VCrFeGe (F-43m); r2SCAN; small-sphere absorption in water over the 400–700 nm range 6.0 μm²/μm³; small-sphere absorption in water over the 700–1350 nm range 2.8 μm²/μm³
Pt1 Ru4 Sc5 (P4/mmm, tetragonal); r2SCAN; small-sphere absorption in water over the 400–700 nm range 16 μm²/μm³; small-sphere absorption in water over the 700–1350 nm range 8.3 μm²/μm³
Al5 Cu1 Pd6 (Immm, orthorhombic); r2SCAN; small-sphere absorption in water over the 400–700 nm range 39 μm²/μm³; small-sphere absorption in water over the 700–1350 nm range 1.6 μm²/μm³
N6 Nb4 Y1 (Cmcm, orthorhombic); r2SCAN; small-sphere absorption in water over the 400–700 nm range 19 μm²/μm³; small-sphere absorption in water over the 700–1350 nm range 3.3 μm²/μm³
Ag3 Ge1 Sr1 (P4/nmm, tetragonal); r2SCAN; small-sphere absorption in water over the 400–700 nm range 21 μm²/μm³; small-sphere absorption in water over the 700–1350 nm range 5.0 μm²/μm³
Nb1 Ta2 Te6 (C2/m, monoclinic); r²SCAN+rVV10; small-sphere absorption in water over the 400–700 nm range 12 μm²/μm³; small-sphere absorption in water over the 700–1350 nm range 6.7 μm²/μm³
Au1 Ba2 Si2 (C2/m, monoclinic); r2SCAN; small-sphere absorption in water over the 400–700 nm range 16 μm²/μm³; small-sphere absorption in water over the 700–1350 nm range 5.9 μm²/μm³
In1 Ni2 Te1 (Pbcm, orthorhombic); r2SCAN; small-sphere absorption in water over the 400–700 nm range 17 μm²/μm³; small-sphere absorption in water over the 700–1350 nm range 5.8 μm²/μm³
Ga2 La1 Zn1 (Cmcm, orthorhombic); r2SCAN; small-sphere absorption in water over the 400–700 nm range 13 μm²/μm³; small-sphere absorption in water over the 700–1350 nm range 3.9 μm²/μm³
Au4 Ba3 Mg2 Sr2 (P-3m1, trigonal); r²SCAN+rVV10; small-sphere absorption in water over the 400–700 nm range 56 μm²/μm³; small-sphere absorption in water over the 700–1350 nm range 5.6 μm²/μm³
Cu1 Ir1 Nb1 Rh1 (F-43m, cubic); r2SCAN; small-sphere absorption in water over the 400–700 nm range 7.9 μm²/μm³; small-sphere absorption in water over the 700–1350 nm range 3.6 μm²/μm³
Al8 Ir1 Pd2 (C2/m, monoclinic); r2SCAN; small-sphere absorption in water over the 400–700 nm range 14 μm²/μm³; small-sphere absorption in water over the 700–1350 nm range 5.1 μm²/μm³
CaRhIr2Ga4 (R-3m); r2SCAN; small-sphere absorption in water over the 400–700 nm range 16 μm²/μm³; small-sphere absorption in water over the 700–1350 nm range 5.0 μm²/μm³
ScNi5Al4 (P4/mmm); r2SCAN; small-sphere absorption in water over the 400–700 nm range 21 μm²/μm³; small-sphere absorption in water over the 700–1350 nm range 7.8 μm²/μm³
Ti6AuSb2 (P-62m); r2SCAN; small-sphere absorption in water over the 400–700 nm range 14 μm²/μm³; small-sphere absorption in water over the 700–1350 nm range 4.2 μm²/μm³
NiRuSi (Pnma); r2SCAN; small-sphere absorption in water over the 400–700 nm range 13 μm²/μm³; small-sphere absorption in water over the 700–1350 nm range 5.2 μm²/μm³
Pd5 Si1 (Cmcm, orthorhombic); r2SCAN; small-sphere absorption in water over the 400–700 nm range 19 μm²/μm³; small-sphere absorption in water over the 700–1350 nm range 4.3 μm²/μm³
C2 Fe1 Mn1 Sr1 (I-4m2, tetragonal); r2SCAN; small-sphere absorption in water over the 400–700 nm range 19 μm²/μm³; small-sphere absorption in water over the 700–1350 nm range 5.7 μm²/μm³
Al1 Cr4 Mo1 (F-43m, cubic); r2SCAN; small-sphere absorption in water over the 400–700 nm range 8.0 μm²/μm³; small-sphere absorption in water over the 700–1350 nm range 2.0 μm²/μm³
Pd9InSn2 (P4/mmm); r2SCAN; small-sphere absorption in water over the 400–700 nm range 14 μm²/μm³; small-sphere absorption in water over the 700–1350 nm range 2.8 μm²/μm³
HgSe (P63/m); r²SCAN+rVV10; small-sphere absorption in water over the 400–700 nm range 7.7 μm²/μm³; small-sphere absorption in water over the 700–1350 nm range 2.5 μm²/μm³
Au1 Ga1 La1 (Pnma, orthorhombic); r2SCAN; small-sphere absorption in water over the 400–700 nm range 20 μm²/μm³; small-sphere absorption in water over the 700–1350 nm range 5.7 μm²/μm³
Ag8 Ga1 In2 (C2/m, monoclinic); r2SCAN; small-sphere absorption in water over the 400–700 nm range 16 μm²/μm³; small-sphere absorption in water over the 700–1350 nm range 2.2 μm²/μm³
ordered Sr0.5Ca0.5Cu5 (Pmmm, orthorhombic); r2SCAN; small-sphere absorption in water over the 400–700 nm range 27 μm²/μm³; small-sphere absorption in water over the 700–1350 nm range 3.4 μm²/μm³